Simulation summary

body-centered cubic Au, substitutional Al, 1 in 32
functional: HSE06
density of electronic states g(E) within roughly 0.4 eV on either side of the Fermi level: 0.246 states/eV per atom

monoclinic CaSrSi2N2 (space group P21/m)
functional: r2SCAN
density of electronic states g(E) within roughly 0.4 eV on either side of the Fermi level: 0.107 states/eV per atom